DFT results

Within r²SCAN with semicore states, an O atom (bonded to 4 Zn at 1.90 to 2.10 Å) in non-crystalline In-Zn oxide of metal composition In:Zn = 1:5 (quenched, defect-free, sample ID 6) (remark: such values missed their lab check; a learned potential made the glass) is found to have a ¹⁷O NMR quadrupolar coupling parameter C_Q of -1.87 MHz.

Within LAK on r²SCAN geometries, an O atom (bonded to 3 Ga; 3.41 Å from the defect) at interstitial H (charge -1; as H on metal; nearest metals Zn at 1.6 Å, Zn at 1.7 Å, Zn at 2.8 Å, Ga at 3.0 Å and Zn at 3.1 Å) in non-crystalline Ga-Zn oxide of metal composition Ga:Zn = 2:1 (remark: such values missed their lab check; a learned potential made the glass; usually not the lowest form at this charge) is found to have a ¹⁷O NMR quadrupolar coupling parameter C_Q of 4.89 MHz.

An O atom (bonded to 3 Ga; 2.70 Å from the defect) at interstitial H (charge +1; as a hydroxyl; nearest metals Ga at 2.4 Å, Ga at 2.5 Å, Ga at 2.5 Å, Ga at 2.6 Å and Ga at 3.0 Å) in Ga$_2$O$_3$ (amorphous) was studied in HSE06 on r²SCAN geometries (remark: such values missed their lab check; a learned potential made the glass), where its ¹⁷O NMR quadrupolar coupling parameter C_Q equals 6.71 MHz.

Within LAK on r²SCAN geometries, an O atom (bonded to 1 In and 2 Ga; 3.99 Å from the defect) (the higher in coupling of 2 such) at interstitial H (charge +1; as a hydroxyl; nearest metals Ga at 2.4 Å, Ga at 2.6 Å, Ga at 2.7 Å, In at 2.8 Å and In at 2.9 Å) in amorphous In-Ga oxide (In:Ga = 1:5) (remark: such values missed their lab check; a learned potential made the glass) is found to have a ¹⁷O NMR quadrupolar coupling parameter C_Q of 5.15 MHz.

An O atom (bonded to 4 In; 3.92 Å from the defect) at an O vacancy holding one H (charge -1; as H on metal; the missing O was bonded to 4 In; nearest metals In at 1.9 Å, In at 2.2 Å, In at 2.4 Å, In at 2.4 Å and In at 3.4 Å) in amorphous In2O3 was studied in DFT (r2SCAN) (remark: such values missed their lab check; a learned potential made the glass; it may ionize in a larger cell; metals trap two of the electrons, and in HSE06 such forms are almost never as stable as charge +1; includes a lasting rearrangement of the glass; the sign means little, as η is near 1), where its ¹⁷O NMR quadrupolar coupling parameter C_Q equals 2.70 MHz and its electric field gradient asymmetry parameter equals 0.99.

Within HSE06 on r²SCAN geometries, an O atom (bonded to 3 In; 3.37 Å from the defect) at an O vacancy holding one H (charge -1; as H on metal; the missing O was bonded to 2 In and 1 Ga; nearest metals In at 1.6 Å, In at 2.1 Å, Ga at 2.4 Å, Zn at 3.6 Å and In at 3.9 Å) in amorphous 10:1:1 indium-gallium-zinc oxide (remark: such values missed their lab check; a learned potential made the glass; it may ionize in a larger cell; metals trap two of the electrons, and in HSE06 such forms are almost never as stable as charge +1) is found to have a ¹⁷O NMR quadrupolar coupling parameter C_Q of 5.58 MHz.

An O atom (neighbours Ga at 1.85 Å (which has 4 O), Ga at 1.94 Å (4 O), Ga at 2.00 Å (5 O), Zn at 2.13 Å (4 O); 3.28 Å from the defect) at an O vacancy (charge +2; the missing O was bonded to 2 Ga and 1 Zn; nearest metals Ga at 2.7 Å, Ga at 3.2 Å, Ga at 3.3 Å, Zn at 3.4 Å and Ga at 3.5 Å) in non-crystalline Ga-Zn oxide of metal composition Ga:Zn = 1:1 was studied in LAK on r²SCAN geometries (remark: such values missed their lab check; a learned potential made the glass; includes a lasting rearrangement of the glass; the sign means little, as η is near 1), where its ¹⁷O NMR quadrupolar coupling parameter C_Q equals 1.99 MHz and its electric field gradient asymmetry parameter equals 0.76.

An O atom (neighbours Ga at 1.77 Å (which has 3 O), Zn at 1.96 Å (4 O), In at 2.19 Å (5 O); 3.48 Å from the defect) at an O vacancy (charge +2; the missing O was bonded to 1 Ga and 2 Zn; nearest metals Zn at 2.2 Å, Ga at 2.7 Å, Zn at 2.8 Å, Zn at 3.0 Å and Ga at 3.5 Å) in melt-quenched amorphous InGaZnO$_4$ (quench rate 3 K/ps) was studied in HSE06 on r²SCAN geometries (remark: such values missed their lab check; a learned potential made the glass; includes a lasting rearrangement of the glass), where its ¹⁷O NMR quadrupolar coupling parameter C_Q equals -4.41 MHz and its electric field gradient asymmetry parameter equals 0.44.

Within DFT (r2SCAN), an O atom (bonded to 2 In and 2 Zn; 2.35 Å from the defect) at interstitial H (charge -1; as H on metal; nearest metals Zn at 1.9 Å, In at 1.9 Å, Zn at 2.1 Å, Zn at 2.2 Å and In at 3.4 Å) in amorphous In-Ga-Zn oxide (In:Ga:Zn = 2:1:3) (remark: such values missed their lab check; a learned potential made the glass; usually not the lowest form at this charge; includes a lasting rearrangement of the glass) is found to have a ¹⁷O NMR quadrupolar coupling parameter C_Q of -4.20 MHz and an electric field gradient asymmetry parameter of 0.10.

Within r²SCAN with semicore states, an O atom (bonded to 3 In and 1 Ga at 1.97 to 2.41 Å) in non-crystalline In-Ga oxide of metal composition In:Ga = 2:1 (quenched, defect-free, sample ID 8) (remark: such values missed their lab check; a learned potential made the glass) is found to have a ¹⁷O NMR quadrupolar coupling parameter C_Q of -2.96 MHz.

Within HSE06 on r²SCAN geometries, an O atom (bonded to 3 In and 1 Ga; 2.67 Å from the defect) at an O vacancy holding one H (charge +1; as H on metal; the missing O was bonded to 2 In and 2 Ga; nearest metals Ga at 1.9 Å, In at 2.3 Å, Ga at 2.5 Å, In at 2.8 Å and Ga at 3.6 Å) in amorphous 2:3:1 indium-gallium-zinc oxide (remark: such values missed their lab check; a learned potential made the glass) is found to have a ¹⁷O NMR quadrupolar coupling parameter C_Q of -1.79 MHz.

An O atom (bonded to 3 In; 3.11 Å from the defect) at an O vacancy holding one H (charge +1; as H on metal; the missing O was bonded to 3 In and 1 Zn; nearest metals In at 2.1 Å, In at 2.2 Å, In at 2.5 Å, Zn at 2.7 Å and In at 3.6 Å) in non-crystalline In-Zn oxide of metal composition In:Zn = 2:1 was studied in LAK on r²SCAN geometries (remark: such values missed their lab check; a learned potential made the glass; includes a lasting rearrangement of the glass), where its ¹⁷O NMR quadrupolar coupling parameter C_Q equals 3.72 MHz.

Within LAK on r²SCAN geometries, an O atom (bonded to 4 In; 3.21 Å from the defect) at interstitial H (charge -1; as H on metal; nearest metals In at 1.7 Å, In at 2.1 Å, In at 2.9 Å, Ga at 3.0 Å and In at 3.6 Å) in non-crystalline In-Ga oxide of metal composition In:Ga = 3:1 (remark: such values missed their lab check; a learned potential made the glass; usually not the lowest form at this charge; includes a lasting rearrangement of the glass) is found to have a ¹⁷O NMR quadrupolar coupling parameter C_Q of -2.00 MHz.

An O atom (bonded to 1 In and 2 Ga at 1.82 to 2.17 Å) in amorphous In-Ga oxide (In:Ga = 1:2) (defect-free, quenched sample 8) was studied in r²SCAN with semicore states (remark: such values missed their lab check; a learned potential made the glass), where its ¹⁷O NMR quadrupolar coupling parameter C_Q equals 6.13 MHz.

An O atom (neighbours Ga at 1.88 Å (which has 4 O), In at 2.09 Å (6 O), In at 2.21 Å (4 O); 2.35 Å from the defect) at an O vacancy with one H 2.1 Å away (charge -1; as H on metal; the missing O was bonded to 1 In and 2 Ga; the metals nearest to the vacant site are Ga at 1.4 Å, In at 1.7 Å, Ga at 2.5 Å, Ga at 3.4 Å and Ga at 3.4 Å) in non-crystalline In-Ga oxide of metal composition In:Ga = 1:1 was studied in DFT (r2SCAN) (remark: such values missed their lab check; a learned potential made the glass; the structure isn't a minimum in HSE06; metals trap two of the electrons, and in HSE06 such forms are almost never as stable as charge +1), where its ¹⁷O NMR quadrupolar coupling parameter C_Q equals 3.00 MHz and its electric field gradient asymmetry parameter equals 0.03.

An O atom (bonded to 2 In and 1 Ga at 2.04 to 2.16 Å) in amorphous 1:2:1 indium-gallium-zinc oxide (quenched, defect-free, sample ID 8) was studied in LAK on r²SCAN geometries (remark: such values missed their lab check; a learned potential made the glass), where its ¹⁷O NMR quadrupolar coupling parameter C_Q equals 5.66 MHz.

An O atom (bonded to 1 In, 1 Ga and 1 Zn; 3.49 Å from the defect) at interstitial H (charge -1; as a hydroxyl; nearest metals Zn at 2.5 Å, Zn at 2.6 Å, Ga at 2.7 Å, In at 2.9 Å and Zn at 3.0 Å) in amorphous 1:1:2 indium-gallium-zinc oxide was studied in HSE06 on r²SCAN geometries (remark: such values missed their lab check; a learned potential made the glass; metals trap two of the electrons, and in HSE06 such forms are almost never as stable as charge +1; includes a lasting rearrangement of the glass), where its ¹⁷O NMR quadrupolar coupling parameter C_Q equals 5.00 MHz.

An O atom (bonded to 3 Ga; 2.97 Å from the defect) at an O vacancy (charge +2; the missing O was bonded to 3 Ga; nearest metals Ga at 2.3 Å, Ga at 2.3 Å, Ga at 2.9 Å, Zn at 3.0 Å and Ga at 3.0 Å) in amorphous 1:4:1 indium-gallium-zinc oxide was studied in DFT (r2SCAN) (remark: such values missed their lab check; a learned potential made the glass; includes a lasting rearrangement of the glass), where its ¹⁷O NMR quadrupolar coupling parameter C_Q equals 5.97 MHz and its electric field gradient asymmetry parameter equals 0.44.

An O atom (bonded to 4 In; 3.32 Å from the defect) at two interstitial H from a split H2 (charge 0; as one H on metal and a hydroxyl; the metals nearest to either H are In at 1.7 Å, Zn at 2.5 Å, Ga at 2.6 Å, In at 2.6 Å and Ga at 3.0 Å) in amorphous 2:1:1 indium-gallium-zinc oxide was studied in LAK on r²SCAN geometries (remark: such values missed their lab check; a learned potential made the glass; the structure isn't a minimum in HSE06), where its ¹⁷O NMR quadrupolar coupling parameter C_Q equals 1.87 MHz.

An O atom (bonded to 2 Ga and 1 Zn; to 2 Ga and 2 Zn without the defect; 3.07 Å from the defect) at an O vacancy (charge 0; the missing O was bonded to 4 Zn; nearest metals Zn at 1.4 Å, Zn at 1.4 Å, Zn at 1.7 Å, Zn at 3.1 Å and Zn at 3.4 Å) in amorphous Ga-Zn oxide (Ga:Zn = 1:2) was studied in HSE06 on r²SCAN geometries (remark: such values missed their lab check; a learned potential made the glass), where its ¹⁷O NMR quadrupolar coupling parameter C_Q equals 3.95 MHz.

An O atom (bonded to 2 Ga and 1 Zn; 3.16 Å from the defect) at interstitial H (charge +1; as a hydroxyl; nearest metals Ga at 2.4 Å, Ga at 2.4 Å, Ga at 2.5 Å, Ga at 2.9 Å and Zn at 3.1 Å) in non-crystalline Ga-Zn oxide of metal composition Ga:Zn = 5:1 was studied in DFT (r2SCAN) (remark: such values missed their lab check; a learned potential made the glass), where its ¹⁷O NMR quadrupolar coupling parameter C_Q equals 5.36 MHz and its electric field gradient asymmetry parameter equals 0.74.

Within r²SCAN with semicore states, an O atom (bonded to 3 In and 1 Zn at 2.10 to 2.12 Å) in non-crystalline In-Zn oxide of metal composition In:Zn = 5:1 (quenched, defect-free, sample ID 5) (remark: such values missed their lab check; a learned potential made the glass) is found to have a ¹⁷O NMR quadrupolar coupling parameter C_Q of -1.92 MHz.

Within HSE06 on r²SCAN geometries, an O atom (bonded to 1 In and 2 Zn; to 2 In and 2 Zn without the defect; 3.85 Å from the defect) at interstitial H (charge -1; as a hydroxyl; nearest metals Ga at 2.4 Å, Zn at 2.5 Å, In at 2.6 Å, In at 2.8 Å and In at 2.9 Å) in amorphous 3:1:1 indium-gallium-zinc oxide (remark: such values missed their lab check; a learned potential made the glass; it may ionize in a larger cell; metals trap two of the electrons, and in HSE06 such forms are almost never as stable as charge +1; includes a lasting rearrangement of the glass; the sign means little, as η is near 1) is found to have a ¹⁷O NMR quadrupolar coupling parameter C_Q of -2.06 MHz.

An O atom (bonded to 1 In, 1 Ga and 1 Zn; 2.86 Å from the defect) at an O vacancy (charge +2; the missing O was bonded to 1 In, 2 Ga and 1 Zn; nearest metals Zn at 2.2 Å, Ga at 2.3 Å, Ga at 2.4 Å, In at 2.5 Å and Zn at 3.4 Å) in amorphous 3:1:2 indium-gallium-zinc oxide was studied in LAK on r²SCAN geometries (remark: such values missed their lab check; a learned potential made the glass), where its ¹⁷O NMR quadrupolar coupling parameter C_Q equals 4.68 MHz.